Calculated properties

With DFT (r2SCAN), we obtain for cubic Cd₆PbO₈ (space group #225) a κL along the highest-κ direction at 300 K (r2SCAN, BTE) of 3.75 W m⁻¹ K⁻¹.
With Boltzmann equation in r2SCAN, we obtain for Sc2(CN2)3 (space group R-3c) a ratio of coherence conductivity κc to total lattice thermal conductivity κL at 300 K (BTE with the r2SCAN functional) of 9.68 %, a ratio of largest to smallest principal lattice thermal conductivity at 300 K from the phonon Boltzmann equation at the r²SCAN level of 1.64, a smallest eigenvalue of the κL tensor at 300 K (r2SCAN-BTE) of 4.06 W m⁻¹ K⁻¹, a r2SCAN Boltzmann-equation mean phonon linewidth relative to frequency at 300 K of 2.22 % and a r²SCAN-calculated mean κph at 300 K of 4.9 W m⁻¹ K⁻¹.
With r2SCAN+rVV10, we obtain for the (010) surface of Bi2MoTe2 (space group Pmm2) a specific surface energy of 0.22 J/m2.
Calculations on cubic Hf₂Mg₆N₆ClF (space group #225) with DFT (r2SCAN) yield a high-frequency dielectric constant ε∞ of 6.03, a lowest optical phonon frequency at Γ of 112 cm⁻¹, a highest zone-centre vibrational frequency including the LO shift of 736 cm⁻¹ and a mean polar phonon frequency of 163 cm⁻¹.
Calculations on orthorhombic GaLa₃N₄ (space group #26) with DFT (r2SCAN) yield a shear modulus of 41 GPa and an E-modulus of 107 GPa.
With revTPSS, we obtain for orthorhombic Au₆ZrHf (space group #25) a mass density of 17.06 g/cm^3 and a total DOS at the Fermi energy of 0.46 per eV per atom.
Calculations on orthorhombic Ta₂Zr₂O₉ (space group #38) with hybrid DFT (HSE06) yield a formation energy from the elements of -3.23 eV per atom.
With hybrid DFT (HSE06), we obtain for Cu2CdSiTeSe3 (space group Cm) a formation energy from the elements of -0.46 eV per atom.
With phonons alone in r2SCAN, at 300 K, we obtain for rock-salt ZrC (space group Fm-3m) (spin-orbit: if heavy) an electron-phonon resistivity ρe-ph at T = 300 K of 18.22 μΩ-cm and a conduction-electron mean free path at 300 K calculated with r2SCAN plus any correction for spin-orbit interaction of 20.5 nm. In experiments on it, the resistivity is 42 μΩ cm (cubic (A1)).
Calculations on MgRuPdSb (space group P4/nmm) with DFT (r2SCAN) yield a mean atomic volume of 16.2 Å3/atom.
With DFT (r2SCAN), we obtain for tetragonal Mn₂B₂H (space group #141) (remark: the magnetic order is undecided) a largest site-resolved magnetic moment of 1.98 μB, a spontaneous magnetization of 0.00 T, an absolute spin polarisation at the Fermi level of 0.00 % and a ferromagnetic stabilization energy relative to the lowest competing magnetic order of 0.0 meV per magnetic atom.
With DFT (r2SCAN), we obtain for orthorhombic SiB₂O₅ (space group #19) a mass density of 2.78 g/cm^3, an energy relative to competing phases of 82 meV per atom and a cohesive energy of the solid of 6.51 eV per atom.